First-principles data

gaseous Fe(hfac)2, hfac: hexafluoroacetylacetonato; ωB97M-V//PBE0-D3(BJ); energy of the triplet relative to the quintet 58.3 kJ/mol
fifth transition state in the aqueous cleavage of the Si-O bond of SiF3-OSi(NH2)3 (a cluster model of silicon oxynitride) by HF2⁻, 3 further explicit waters, etchant at 1 mol/L, associative path; at this point: Si-F forms; B3LYP-D4/C-PCM; Si-O distance (bond to the leaving group) 1.676 Å; magnitude of the imaginary frequency 86 cm-1; Si-F distance (forming bond) 2.782 Å; angle between the forming bond and the bond to the leaving group 76 degrees
zinc-blende InP (space group F-43m), vacancy of In next to a vacancy of P, charge +1, spin 1/2, about Cs symmetry, nucleus: P with 3 In at 2.51 to 2.53 Å, 3.98 Å from the atom with the most spin, mean of 2 alike; r2SCAN on HSE06 geometries (remark: the isotropic part lacks core polarization); isotropic ³¹P hyperfine coupling a 80.6 MHz; axial ³¹P hyperfine coupling b (A∥ = a + 2b) 9.75 MHz
a Si vacancy near the interface of HfO2 on Si(001), 3.1 Å into the Si from interface 1, the upper (001) face of Si against HfO2, at a site bonded to 4 Si; HISS (remark: one site in one model; a metastable level in HSE06; the same calculation in HSE06 missed its lab check); transition level above valence band of Si (-1/-2) 1.34 eV
D019 Al3Y(0001) with one adsorbed N atom per cell, lateral cell area of 137 Å²; r2SCAN (remark: not checked against measurements; includes a change of the whole surface's reconstruction); fraction of reflected electrons that keep their in-plane wavevector 0.48; fraction of electrons reflected into another band 0.40
monoclinic ZrHfO₄ (space group Pc), La_Zr, polar orthorhombic phase, Hf and Zr in alternate (001) planes, charge +2, spin 3/2, about C1 symmetry, nucleus: O with 1 O at 2.09 Å, 2 Zr at 2.20 to 2.27 Å and 2 Hf at 2.21 to 2.32 Å, 6.37 Å from the atom with the most spin; r2SCAN on HSE06 geometries (remark: a lower, rearranged state exists; the ground state is unsure; the defect's images may have set the spin's place); quadrupole coupling eQVzz/h of ¹⁷O -5.86 MHz; net spin on the atom (in its Voronoi cell) 0.376 electrons
reaction Ru(cyclo[CCHCHCHCH])(Cp)* → Ru(Cp)* + cyclo[CCHCHCHCH]* on Ru(10-15); optB88-vdW//rev-vdW-DF2 (remark: this method puts whole depositions too far uphill); reaction energy (each species adsorbed separately) -0.86 eV
reaction Al(acac)(CH3)2* → Al(CH3)2* + acac* on Rh(111), acac: acetylacetonate; harmonic transition-state theory on optB88-vdW//rev-vdW-DF2 (remark: the same calculation in rev-vdW-DF2 missed its lab check on barriers); log10 of the backward rate constant in s⁻¹ (300 °C, per site at unit coverages) 11.2; log10 of the reaction probability per collision from the gas (300 °C) 0.0
Pca2_1 HfO₂ with 12.5 cat.% Al filling consecutive cation layers one by one along the a axis and compensating V_O on 3.12% of O sites, Hf₂₈Al₄O₆₂ simulation cell under stress-free conditions, homogeneous 180° switching through the Pbcm structure with oxygen crossing the metal-atom planes; r2SCAN+rVV10 (remark: not checked against measurements); switching barrier 187.5 meV per formula unit; energy of the reversed state relative to the start, with the dopants left in place 42.8 meV per formula unit; spontaneous polarization (half the charge switched along c) 82.7 μC/cm²
N_O defect in a-In-Zn-O (In/Zn = 5/1), O site, originally CN = 3 with r(O–Zn) = 1.87, 1.91 Å and r(O–In) = 2.03 Å; r2SCAN (remark: a learned potential made the glass; not checked against measurements, and a related check on crystals missed; a single hole may be bound too weakly; one site in one model; in a larger cell the conduction band may take its electrons); transition level below conduction band (0/-1) -0.32 eV; transition level above valence band (0/-1) 1.34 eV
TiN (100) surface, bare before adsorption, with 11.2 × 10¹⁴ O atoms/cm² adsorbed, cell area 0.71 nm²; r2SCAN+rVV10 (remark: a rebuilt layer, which a real surface needn't reach; the slab may be too thin); number of broken back bonds in the cell 20
gaseous TaOI2, name: diiodooxotantalum; B2GP-PLYP-D3(BJ)//ωB97X-D3(BJ) (remark: not checked against measurements); vertical ionization energy 8.36 eV; adiabatic ionization energy 8.00 eV
the aqueous cleavage of the Si-O bond of SiF3-OSiH3 (a cluster model of SiO2) by NH2O⁻, 3 further explicit waters, etchant at 1 mol/L, associative path; ωB97M-V/SMD//B3LYP-D4 (remark: this method missed its lab check; no saddle was found, so a constrained structure stands in for it); electronic energy of the first transition state relative to the separated reactants (Si-N forms and H transfer) -20.7 kJ/mol
a-Al₂O₃ (7.2 OH/nm²), bis(ethylcyclopentadienyl)ruthenium adsorbed on a full inhibitor layer of ethanol (bound by EtOH + OH* → C2H5O* + H2O; 5.4 per nm²), cell footprint 1.11 nm², gas pressure set to 10 Pa; transition-state theory on HSE06-D3(BJ)//r2SCAN+rVV10 (remark: not checked against measurements; one patch of a glass that a learned potential made; the slab has a lower form; with estimated vibrations); log10 of the equilibrium fractional coverage by the intact molecule, ignoring reactions (250 °C) -8.0
Cu (111), bare, reaction MeSO3H → CH3O3S* + H* (by C-H scission; MeSO3H = methanesulfonic acid), supercell area of 0.88 nm²; rev-vdW-DF2//r2SCAN+rVV10 (remark: r2SCAN+rVV10 missed its lab check on barriers); activation barrier (from the adsorbed state) 1.52 eV; transition-state energy (relative to the separated reactants) 1.02 eV
amorphous WO3 with 4.1 OH per nm² (a model of tungsten's native oxide), reaction Ru(tmm)(CO)3 → Ru(tmm)(CO)2* + CO (Ru(tmm)(CO)3 = tricarbonyl(trimethylenemethane)ruthenium), 1.46 nm² cell, gas at 10 Pa; transition-state theory on optB88-vdW//r2SCAN+rVV10 (remark: r2SCAN+rVV10 missed its lab check on sticking probabilities; one patch of a glass that a learned potential made; with estimated vibrations); log10 of the net rate per site in s⁻¹, ignoring competing reactions (150 °C) -9.9; log10 of the net rate per site in s⁻¹, ignoring competing reactions (250 °C) -8.1; log10 of the net rate per site in s⁻¹, ignoring competing reactions (350 °C) -6.9; log10 of the net rate per site in s⁻¹, ignoring competing reactions (450 °C) -6.0
reaction of adsorbed TiI₄ with adsorbed AlH₃ to give adsorbed AlH₃I and adsorbed TiI₃ on Al-terminated γ-TiAl(110); r2SCAN+rVV10//rev-vdW-DF2 (remark: this method puts whole depositions too far uphill; the energy of spin polarization is rev-vdW-DF2's; an adsorbed state has a lower form, perhaps behind a barrier; a bond is so stretched that an adsorbate may be little more than its pieces; the slab's lower magnetic state isn't used); reaction energy (each species adsorbed separately) -2.16 eV
gaseous W(CO)3(N2), name: tricarbonyl(dinitrogen)tungsten; ωB97M-V without VV10//ωB97X-D3(BJ) (remark: not checked against measurements); mean static electronic polarizability 17.1 Å³
a-SiO₂ (4.1 OH/nm²), WF6 adsorbed, supercell area of 1.45 nm²; r2SCAN+rVV10 (remark: one patch of a glass that a learned potential made; the slab has a lower form); shortest distance from the molecule's F to the surface's H 2.20 Å; net Bader charge of the adsorbed molecule -0.02 e
[Ga(C₄H₄O₅)(H₂O)₃]⁺(aq), octahedral, singlet, ligand bound by 1 alcohol OH and 2 carboxyl O, protonated at coordinated alcohol O; ligand, in any protonation state: L-malate; ωB97M-V/SMD//B3LYP-D4 with 12 explicit outer waters; total intrinsic atomic orbital charge on the outer waters 0.44 e
α-MoSi₂ (space group I4/mmm), Rh_Mo; RPBE (remark: not checked against measurements); relaxation volume 0.0 Å³; slope of the formation energy with tensile biaxial strain in the (001) plane -30 meV/%; slope of the formation energy with tensile strain under uniaxial stress along [100] -11 meV/%
clean germanium (111) surface with a 2×2 array of adatoms, reaction SiH2Cl2(g) → SiHCl2* + H* (dissociative adsorption; SiHCl2 goes to the Ge rest atom and H to the Ge adatom) at an adatom and the nearest rest atom (bare Ge and bare Ge), surface supercell of 1.66 nm²; rev-vdW-DF2//r2SCAN+rVV10 (remark: not checked against measurements); adsorption energy before reaction (negative if bound) -0.37 eV; reaction energy (from the separated reactants to the product) -0.12 eV; reaction energy (from the separated reactants to the product, at the best site found) -0.60 eV
H interstitial defect near the Al₂SiO₅–GaN(0001) interface, 5.1 Å into the GaN from interface 2, the N face, (000-1), of GaN against Al2SiO5, bonded to 1 Ga + 1 N at charge +1, bonded to 3 Ga at charge -1, Fermi level at the VBM of GaN, against H2 molecules; r2SCAN (remark: one site in one model; not checked against measurements); formation energy (charge +1) -0.06 eV; formation energy (charge 0) 2.91 eV; formation energy (charge -1) 4.28 eV
180° domain boundary on (10-10) in wurtzite Al₀.₅₇₄Mg₀.₂₁₃Hf₀.₂₁₃N, zigzag inversion domain boundary (IDB*), single random configuration of 216 sites; r2SCAN on r2SCAN+rVV10 geometries (remark: not checked against measurements); wall energy 181 mJ/m²; mean barrier for the wall to move one step, held flat 243 mJ/m²
hydroxylated m-ZrO₂(-111) slab with 4.5 bridge-bonded OH per nm² of surface, surface Zr atom (bonded to 6 O, and to N of the adsorbate; 1.2 Å below the adsorbate-free surface's top heavy atom) beside the adsorbed product of the step O-Hf(C5H5)(NMe2)2* + H2O → O-Hf(C5H5)(NMe2)(OH)* + HNMe2 (earlier: HfCp(NMe2)3 binds at O-H and loses NMe2 as HNMe2), areal coverage of 0.75 per square nanometer; r2SCAN+rVV10 (remark: the product may have lower forms); shortest bond length Zr-O 2.07 Å; longest bond length Zr-O 2.24 Å; bond length Zr-N (to the adsorbate) 2.50 Å
I in place of one Al atom 2.9 Å below the Al-terminated NiAl(100) surface; r2SCAN+rVV10 on rescaled rev-vdW-DF2 geometries (remark: the same calculation in rev-vdW-DF2 missed its lab check on pure metals; the clean slab may be magnetic); substitution energy (I taken from gaseous HI minus ½ H2, Al returned to solid Al) 5.01 eV
neutral Sr atom interacting with a neutral Ir atom in vacuum, lowest potential curve found, separated-atom asymptote set to zero; scalar-relativistic r2SCAN (remark: not checked against measurements); interaction energy (0.35 Å apart) 9906.5 eV; interaction energy (0.4 Å apart) 6818.1 eV; interaction energy (0.45 Å apart) 4795.3 eV; interaction energy (0.5 Å apart) 3396.9 eV; interaction energy (0.6 Å apart) 1803.7 eV; interaction energy (0.7 Å apart) 1037.8 eV
ZnSe (space group F-43m), Ga on Zn's site at the intrinsic stacking fault on (111), charge +1; r2SCAN; Bader charge of Ga (on the site nearest the fault plane) 1.12 e; distance from Ga to its nearest atom (on the site nearest the fault plane) 2.435 Å; Bader charge of Ga (far from the fault) 1.11 e; distance from Ga to its nearest atom (far from the fault) 2.433 Å
reaction [Ni(H₂PO₄)(H₂O)₅]⁺(aq) ⇌ [Ni(HPO₄)(H₂O)₅](aq) + H⁺(aq), ligand, in any protonation state: phosphate; r2SCAN-D4/SMD//B3LYP-D4 with 12 explicit outer waters (remark: the same calculation in ωB97M-V/SMD missed its lab check; the method's mean absolute error on like measurements is 2.6 log units); pKa at 25 °C 1.7
AlN(0001), with NH2 on three in four of the top Al atoms and NH3 on the rest, reaction Ru(cymene)(chd) → Ru(cymene)* + chd (Ru(cymene)(chd) = (1,3-cyclohexadiene)(p-cymene)ruthenium), 1.00 nm² cell, gas at 10 Pa; transition-state theory on optB88-vdW//r2SCAN+rVV10 (remark: r2SCAN+rVV10 missed its lab check on sticking probabilities; a lower path may exist; an upper limit; crowded by its periodic images; from a constrained structure, not a true saddle; the polar slab has an unscreened field; with estimated vibrations); Arrhenius activation energy of the reaction from the adsorbed state (250 °C) 2.71 eV; log10 of the rate constant of the reaction from the adsorbed state in s⁻¹ (250 °C) -14.2
chlorine at a Σ7 (321)[-111] symmetrical tilt grain boundary in body-centered cubic molybdenum, interstitial solute, 1.08×10¹⁴ atoms/cm²; r2SCAN + Landauer transport (remark: this method missed its lab check on pure metals' clean boundaries; may not be converged); specific resistance added to the clean boundary's 0.054 fΩ m²; specific resistance 0.821 fΩ m²; mean electron reflection probability 49.4 %; Landauer conductance per area 0.6024 ×10¹⁵ S/m²
pristine am-InGaZnO₄ surface, O atom (bonded to H and O; donating an H bond to O) of intact adsorbed H2O2, areal coverage of 0.86 per square nanometer; r2SCAN on r2SCAN+rVV10 geometries (remark: one small patch, and a learned potential made the glass; at best metastable, as a reacted form is lower; less sure, as electrons probably drifted into a level that the hole pulls down); Bader charge of O (with the core hole, counting its charge) -0.41 e; adsorbate's gain of Bader electrons with the core hole (which overstates the charge transfer) 0.34